| Crystal | Symmetry | Case | Functional | Remark | Result |
|---|---|---|---|---|---|
| ScCdInO4 | R3m | Pb substituting for In, 1 in 4 | HSE06 hybrid DFT | doubtful | calculated largest gap near E_F 1.336 eV; total magnetic moment per cell 0.500 μ_B; highest spin magnetic moment among all atomic sites 0.089 μ_B |
| ZrNb3C4 | R-3m | substitutional P on the C site (next to 3 Nb and 3 Zr), dopant: P, 25% | rVV10 | - | density of electronic states g(E) within roughly 0.4 eV on either side of the Fermi level 0.418 states/eV per atom |
| CoNi3Si4 | Pm | substitutional Al on the Ni site (site 2 of 3), with 8.33% aluminum and +2% equibiaxial strain parallel to (100) in the ordered crystal's frame | DFT (PBEsol) | - | a 5.105 angstrom; cell parameter along the b axis 3.304 angstrom; unit-cell parameter c 5.738 angstrom; average of the 10 shortest interatomic distances from the doping site 2.560 angstrom; relative variation of the volume per atom 1.271 % |
| In2Si2O7 | C2/m | N substituting for O (site 2 of 3), 14.3% N | HSE06 hybrid DFT | - | calculated highest occupied to lowest unoccupied eigenvalue gap 2.491 eV; total magnetic moment per cell 1 μ_B; highest spin magnetic moment among all atomic sites 0.555 μ_B |
| Ba2SrPbSn4O12 | I4/mmm | - | r2SCAN meta-GGA | - | D_calc 7.421 g/cc; average nearest-neighbor distance 2.215 angstrom; a 5.806 angstrom; unit-cell parameter c 16.41 angstrom; average distance from Pb to its 12 nearest neighbors 2.892 angstrom; average distance from Sr to its 12 nearest neighbors 2.878 angstrom |
| MgZnO2 (11-20) surface | P3m1 | 4.9 Å slab | DFT (PBE) | - | EA 3.48 eV |
| Cd3SSe2 | Cm | neutral Se-site vacancy (site 3 of 4), 36-atom cell, μ_i = μ_i(pure element) | r²SCAN+D3(BJ) | doubtful: it includes the strain energy of another functional's geometry | E_f 3.02 eV |
| TiO2 | - | (110) film, about 12 Å thick | HSEsol | - | calculated bandgap energy 3.76 eV |